Mg at the Σ17 (530)[001] symmetric tilt grain boundary in bcc Mo, substituting on the most compressed Mo site, one solute atom per 0.87 nm² by r²SCAN (remark: this method missed its lab check) → E_seg relative to a substitutional site in bulk Mo (negative if bound) 0.15 eV